Calculated properties

compound & space group & system & theory & remark & result \\
\hline
free pair of neutral manganese and rubidium atoms & - & ΔE = E_pair − ΣE_atom, lowest electronic state identified & scalar-relativistic Hartree-Fock & not checked against measurements & potential energy of interaction with the atoms 1.2 Å apart 58.21 eV; potential energy of interaction with the atoms 1.3 Å apart 41.00 eV; potential energy of interaction with the atoms 1.4 Å apart 29.44 eV; potential energy of interaction with the atoms 1.5 Å apart 21.67 eV; potential energy of interaction with the atoms 1.6 Å apart 16.28 eV; potential energy of interaction with the atoms 1.8 Å apart 9.930 eV \\
titanium nitride (TiN) & - & Ta_Ti-V_Ti, in the lowest-energy configuration along its migration path & RPBE & not checked against measurements & lowest eigenvalue of the elastic dipole tensor (positive for lattice expansion) -1.3 eV; P2, elastic dipole tensor eigenvalue with P1 ≤ P2 ≤ P3 (positive for expansion) -1.1 eV; largest principal value of the elastic dipole tensor (positive for lattice expansion) -0.6 eV \\
titanium carbide (Ti8C5) & R-3m, #166 & - & RPBE//rev-vdW-DF2 & not checked against measurements & formation energy per atom -0.73 eV/atom \\
tetragonal P42/nmc phase of ZrO2 with Ge on 6.25% of the cation sublattice and charge-uncompensated vacancies on 1.56% of the O sublattice & - & unstressed, disorder represented by a single Zr30Ge2O63 quasirandom cell & r2SCAN+rVV10 & - & average dynamical charge of Ge, Born (transverse) 3.41 e; average dynamical charge of Zr, Born (transverse) 5.43 e; average dynamical charge of O, Born (transverse) -2.70 e \\